DFT results

A (10-10)-cut slab of Nb2Co3Sn (about 9 Å thick (on the ordered crystal's own axes), with Pt for the outermost Co) was studied in HSE03+SOC, where its density of states within about 0.2 eV of the Fermi energy equals 0.713 states/eV per atom. Within EAM (force field), Mg3Pd4Al2 (space group P-3m1, No. 164) is found to have an elastic stiffness coefficient c11 of 157.0 GPa, an elastic stiffness coefficient c12 of 87.37 GPa, an elastic stiffness coefficient c13 of 69.68 GPa, an elastic stiffness coefficient c33 of 172.4 GPa and an elastic stiffness coefficient c44 of 12.52 GPa. Within r2SCAN, the (0001) face of PdAu12In6 (space group R-3, No. 148) (8.0 Å film) (remark: doubtful) is found to have a density of states within about 0.2 eV of the Fermi energy of 0.266 states/eV per atom. Within LDA, Hf4S5SeTe2 (space group Pm, No. 6) is found to have a density of states within about 0.4 eV of the Fermi energy of 0.168 states/eV per atom.